Calculated properties

1. tetragonal LaOBiTe₂ in P4/nmm, tetragonal, (110) facet, 4.2 Å thick layer: HSE06 hybrid DFT (remark: doubtful: the cells may differ in a second way, such as a distortion that only some of them made, so their differences needn't come from the stated change) IP 5.2 eV
2. CuPt-ordered InGaSb2 in R3m, (11-20) surface, 9.1 Å film: HSE06 hybrid DFT IP 4.9 eV
3. beta-CuCl, (101̄0) facet, 13.2 Å thick layer: r2SCAN meta-GGA (remark: doubtful: the cells may differ in a second way, such as a distortion that only some of them made, so their differences needn't come from the stated change) IP 5.5 eV
4. SrF2, (110) film, about 8 Å thick: DFT (PBEsol) IP 6.6 eV